Compound  Case  Functional  Remark  Result
Ge_2Si≡Ge• centre near the interface of SiO2 on relaxed Si0.25Ge0.75(001)  0.5 Å into the Si0.25Ge0.75 from interface 2, total charge 0, reaction: Ge• + HF → Ge-F + H  r2SCAN+rVV10  one path at one site in one model; the released atom ends up bonded, not free; not checked against measurements  forward reaction barrier 1.20 eV; E_a,rev 1.36 eV; reaction energy, ΔE -0.16 eV
Ga-site Al near the a-Al2O3/a-InGa3Zn2O8 interface  1.1 Å into the amorphous InGa3Zn2O8 from interface 1, at a site bonded to 4 O, Fermi level at the VBM of amorphous InGa3Zn2O8, against fcc Al and α-Ga  r2SCAN  one site in one model; includes a wider rearrangement of the stack; not converged with the cell's size; not checked against measurements  E^f (q = 0) -2.91 eV